With HSE06, we obtain for Ti3MoSi4 (space group Pmmm) (+3% biaxial strain in the (001) plane) a DOS near EF (about ±0.2 eV) of 0.294 states/eV per atom.

With HSE06, we obtain for Au7Ni2 (space group P-31m) a DOS near EF (about ±0.2 eV) of 0.384 states/eV per atom.

Calculations on Fe2Pd2Ni3 (space group C2/m) with vdW-DF yield a DOS near EF (about ±0.2 eV) of 0.946 states/eV per atom, a spin polarisation near the Fermi level of -72.46 % and a largest atomic spin magnetic moment of 2.876 μ_B.

Calculations on TaNiGa (space group P-62m) with r²SCAN yield a DOS near EF (about ±0.2 eV) of 0.420 states/eV per atom and a ΔE (vs. F-43m phase) of 36.87 meV atom⁻¹.

With PBEsol, we obtain for La4RhAg2In (space group R-3m) a DOS near EF (about ±0.2 eV) of 0.739 states/eV per atom.

With r²SCAN, we obtain for TaMo2C2 (space group R-3m) a DOS near EF (about ±0.2 eV) of 0.459 states/eV per atom.

With HSE06, we obtain for NiCo4Ge2 (space group R-3m) (+1.5% biaxial strain in the (0001) plane, other dimensions held) a DOS near EF (about ±0.2 eV) of 0.418 states/eV per atom, a spin polarisation near the Fermi level of -47.62 % and a largest atomic spin magnetic moment of 1.672 μ_B.

Calculations on TiV3C3 (space group R3m) (+3% biaxial strain in the (0001) plane) with PBEsol yield a DOS near EF (about ±0.2 eV) of 0.719 states/eV per atom, a ΔE vs. the undeformed cell of 20.60 meV atom⁻¹ and an average of the two in-plane principal stresses (tension taken as positive) of 10.81 GPa.

Calculations on Pd6NiBi (space group P4/mmm) with HSE06 (remark: doubtful: the run may have ended in a false, metastable or unconverged electronic or spin state) yield a DOS near EF (about ±0.2 eV) of 0.405 states/eV per atom, a spin polarisation near the Fermi level of -27.30 % and a largest atomic spin magnetic moment of 1.578 μ_B.

Calculations on Cu7Ag2 (space group P-31m) with r2SCAN-L (remark: doubtful) yield a DOS near EF (about ±0.2 eV) of 0.260 states/eV per atom.

With PBEsol, we obtain for TiW2Mn (space group P4/nmm) a DOS near EF (about ±0.2 eV) of 0.572 states/eV per atom.

Calculations on Pt3Al5 (space group Cmmm) (on the lattice of Pt3Cu5) with r²SCAN yield a DOS near EF (about ±0.2 eV) of 0.210 states/eV per atom.

With LDA, we obtain for Ca2LaPt2PdGa3 (space group Amm2) a DOS near EF (about ±0.2 eV) of 0.515 states/eV per atom.

Calculations on CrSi2-type WAl2 (at 6 GPa) with SG4 yield a DOS near EF (about ±0.2 eV) of 0.713 states/eV per atom.

Calculations on AlB2-type ZrB2 (+2% uniaxial strain along [0001]) with MS-PBEl yield a DOS near EF (about ±0.2 eV) of 0.102 states/eV per atom, a ΔE vs. the undeformed cell of 4.588 meV atom⁻¹ and a uniaxial stress σ (positive in tension) of 7.316 GPa.

With rMGGAC, we obtain for CdAsI (space group P2_1/m) (on the lattice of CdSbI) a DOS near EF (about ±0.2 eV) of 0.118 states/eV per atom.